Calculated properties

Task: estimate the DFT (r2SCAN) result for Ba3CaPd in R-3m.
Answer: lattice constant a 8.948 Å and lattice constant c 10.96 Å

Q: What does DFT (PBEsol) give for wurtzite ZnO in P6_3mc, #186?
A: The lattice constant a is 3.230 Å and the lattice constant c is 5.214 Å.
Experimentally, it has a = 3.25, c = 5.2 Å.

Q: What does DFT (r2SCAN) give for Y4CS3 in I4/mmm, #139?
A: The lattice constant a is 5.442 Å and the lattice constant c is 10.90 Å.

Task: estimate the DFT (r2SCAN) result for Ta substituting for Nb in LiNbCl6 in R-3 (1 in 4).
Answer: lattice constant a 6.234 Å, lattice constant c 16.96 Å, mean distance from the doped site to its 6 nearest neighbours 2.359 Å and change in volume per atom 0.079 %

Task: estimate the hybrid DFT (HSE06) result for AlB2As2Sb in P3m1, #156.
Answer: lattice constant a 6.393 Å, lattice constant b 3.691 Å, lattice constant c 9.216 Å, density 4.890 g/cm³, mean distance to the nearest neighbour 2.204 Å and mean distance from As to its nearest neighbour 2.153 Å

Task: estimate the DFT (r2SCAN) result for Pt substituting for Ru (16-fold site) in Cr9Ru4 in R-3m (1 in 16).
Answer: lattice constant a 4.637 Å, lattice constant c 25.43 Å, mean distance from the doped site to its 16 nearest neighbours 2.766 Å and change in volume per atom 0.146 %

Task: estimate the DFT (r2SCAN) result for an Au-on-Pd substitution (Au(Pd)) in Ti2PtPd in Cmmm, #65 (site fraction 1/8).
Answer: lattice constant a 5.631 Å, lattice constant b 7.736 Å, lattice constant c 2.817 Å, mean distance from the doped site to its 12 nearest neighbours 2.809 Å and change in volume per atom 0.445 %

Task: estimate the DFT (r2SCAN) result for Ge substituting for Ga (site 3 of 3) in Sr2Ga3 in C2/c (1 in 18).
Answer: lattice constant a 4.788 Å, lattice constant b 26.83 Å, lattice constant c 4.317 Å, mean distance from the doped site to its 2 nearest neighbours 2.576 Å and change in volume per atom -0.546 %

Q: What does DFT (r2SCAN) give for Sc3Hf5N8 in R-3m, #166?
A: The lattice constant a is 6.373 Å, the lattice constant c is 15.62 Å, the density is 10.33 g/cm³, the mean distance to the nearest neighbour is 2.245 Å and the mean distance from Hf to its 6 nearest neighbours is 2.244 Å.

Task: estimate the DFT (r2SCAN) result for Ga substituting for Al (next to 9 Al and 3 Cu) in Ti4CuAl3 in P3m1 (1 in 12).
Answer: lattice constant a 2.877 Å, lattice constant c 17.94 Å, mean distance from the doped site to its 12 nearest neighbours 2.787 Å and change in volume per atom 0.071 %

Q: What does hybrid DFT (HSE06) give for a Tl-on-Rb substitution (Tl(Rb)) (site 1 of 2) in Rb3InI4 in Cmmm, #65 (site fraction 1/12)?
A: The lattice constant a is 10.36 Å, the lattice constant b is 14.64 Å, the lattice constant c is 5.182 Å, the mean distance from the doped site to its 6 nearest neighbours is 3.649 Å and the change in volume per atom is -0.970 %.

Task: estimate the DFT (r2SCAN) result for a Zn-on-Ag substitution (Zn(Ag)) in AgBC4N4 in P-43m, #215 (doped with 14.3% zinc).
Answer: lattice constant a 5.689 Å, mean distance from the doped site to its 4 nearest neighbours 1.947 Å and change in volume per atom -2.831 %

Q: What does DFT (r2SCAN) give for Sn3Ge5Si4 in Cm, #8?
A: The lattice constant a is 15.29 Å, the lattice constant b is 4.092 Å and the lattice constant c is 9.804 Å.

Q: What does DFT (PBEsol) give for a Fe-on-Ga substitution (Fe(Ga)) in hexagonal YGaO3 in P6_3cm, #185 (site fraction 1/6)?
A: The lattice constant a is 6.042 Å, the lattice constant c is 11.60 Å, the mean distance from the doped site to its 5 nearest neighbours is 1.989 Å and the change in volume per atom is 0.183 %.

Task: estimate the DFT (r2SCAN) result for CaLaBi6 in P4/mmm, #123.
Answer: lattice constant a 4.999 Å and lattice constant c 9.960 Å

Task: estimate the DFT (r2SCAN) result for MgPbSn2Te4 in P2/m.
Answer: lattice constant a 7.720 Å, lattice constant b 4.480 Å and lattice constant c 7.776 Å

Task: estimate the DFT (r2SCAN) result for a Zn-on-Al substitution (Zn(Al)) (next to 2 As and 2 P) in Al3PAs2 in I-4m2, #119 (site fraction 1/15).
Answer: lattice constant a 3.966 Å, lattice constant c 16.79 Å, mean distance from the doped site to its 4 nearest neighbours 2.422 Å and change in volume per atom -0.104 %

Q: What does r2SCAN+D3(BJ) give for NbFeSe2 in P2_1/c, #14?
A: The lattice constant a is 7.528 Å, the lattice constant b is 6.127 Å, the lattice constant c is 7.920 Å, the density is 6.333 g/cm³, the mean distance to the nearest neighbour is 2.466 Å and the β of the conventional cell is 118.3 °.

Q: What does DFT (r2SCAN) give for a Zn-on-Ga substitution (Zn(Ga)) in AgCu2GaS4 in Pmn2_1, #31 (site fraction 1/4)?
A: The lattice constant a is 7.578 Å, the lattice constant b is 6.414 Å, the lattice constant c is 6.326 Å, the mean distance from the doped site to its 4 nearest neighbours is 2.315 Å and the change in volume per atom is -0.185 %.

Task: estimate the DFT (r2SCAN) result for an O-on-N substitution (O(N)) (site 1 of 5) in Ga3Al3N5P in Cm, #8 (site fraction 1/15).
Answer: lattice constant a 12.21 Å, lattice constant b 3.265 Å, lattice constant c 7.731 Å, mean distance from the doped site to its 4 nearest neighbours 2.088 Å and change in volume per atom 1.191 %

Q: What does DFT (r2SCAN) give for a Cd-on-Ag substitution (Cd(Ag)) (site 3 of 3) in AgCu in R-3m, #166 (doped with 20% cadmium)?
A: The lattice constant a is 2.795 Å, the lattice constant c is 65.98 Å, the mean distance from the doped site to its 12 nearest neighbours is 2.926 Å and the change in volume per atom is 2.297 %.

Task: estimate the DFT (r2SCAN) result for FrRbSb3 in Fmmm, #69.
Answer: lattice constant a 9.607 Å, lattice constant b 11.24 Å and lattice constant c 17.85 Å

Task: estimate the DFT (r2SCAN) result for a Ni-on-Fe substitution (Ni(Fe)) in FeCo4Ga3 in P4/mmm, #123 (site fraction 1/4).
Answer: lattice constant a 2.838 Å, lattice constant c 11.47 Å, mean distance from the doped site to its 8 nearest neighbours 2.433 Å and change in volume per atom -0.298 %

Task: estimate the DFT (PBEsol) result for an As-on-Cd substitution (As(Cd)) in CdSe in Fm-3m, #225 (site fraction 1/16).
Answer: lattice constant a 5.622 Å, mean distance from the doped site to its 6 nearest neighbours 2.721 Å and change in volume per atom -0.310 %

Task: estimate the r2SCAN+D3(BJ) result for a Ti-on-Sc substitution (Ti(Sc)) (site 2 of 2) in Sc2BiSbTe6 in P1, #1 (site fraction 1/6).
Answer: lattice constant a 4.206 Å, lattice constant b 7.291 Å, lattice constant c 10.49 Å, mean distance from the doped site to its 6 nearest neighbours 2.877 Å and change in volume per atom -0.821 %

Task: estimate the DFT (r2SCAN) result for an Al-on-In substitution (Al(In)) in Ba5InSi2 in Fmmm, #69 (site fraction 1/4).
Answer: lattice constant a 12.19 Å, lattice constant b 12.19 Å, lattice constant c 17.38 Å, mean distance from the doped site to its 8 nearest neighbours 3.704 Å and change in volume per atom -0.418 %

Q: What does DFT (r2SCAN) give for a Sb-on-Sn substitution (Sb(Sn)) (next to 12 Nb) in Ta2Nb10Sn3As in Pmmm, #47 (site fraction 1/6)?
A: The lattice constant a is 5.243 Å, the lattice constant b is 5.281 Å, the lattice constant c is 10.50 Å, the mean distance from the doped site to its 12 nearest neighbours is 2.957 Å and the change in volume per atom is -0.168 %.

Q: What does DFT (r2SCAN) give for a Zr-on-Y substitution (Zr(Y)) in YAgS2 in P2_12_12_1, #19 (doped with 25% zirconium)?
A: The lattice constant a is 3.976 Å, the lattice constant b is 6.623 Å, the lattice constant c is 13.09 Å, the mean distance from the doped site to its 6 nearest neighbours is 2.653 Å and the change in volume per atom is -3.082 %.

Task: estimate the DFT (r2SCAN) result for a P-on-Se substitution (P(Se)) (next to 1 Sb and 2 Y) in K2YSbSe4 in P2/m, #10 (site fraction 1/16).
Answer: lattice constant a 7.307 Å, lattice constant b 4.223 Å, lattice constant c 7.978 Å, mean distance from the doped site to its 3 nearest neighbours 2.722 Å and change in volume per atom 0.303 %

Q: What does DFT (r2SCAN) give for a Sb-on-P substitution (Sb(P)) in Ba4P2S in I4_1/amd, #141 (site fraction 1/8)?
A: The lattice constant a is 9.517 Å, the lattice constant c is 13.39 Å, the mean distance from the doped site to its 6 nearest neighbours is 3.388 Å and the change in volume per atom is 1.980 %.

Task: estimate the DFT (r2SCAN) result for a Zn-on-Au substitution (Zn(Au)) in HfAu2Al in Fm-3m, #225 (site fraction 1/16).
Answer: lattice constant a 6.566 Å, mean distance from the doped site to its 8 nearest neighbours 2.880 Å and change in volume per atom -0.306 %

Task: estimate the DFT (r2SCAN) result for TaCo7 in Fm-3m.
Answer: lattice constant a 7.168 Å